First-principles data

AgPd3 (Pm-3m)
functional: PBE
remark: doubtful: it includes the strain energy of another functional's geometry
mixing enthalpy (reference states: Ag and Pd, both in space group Fm-3m): -22.62 meV per atom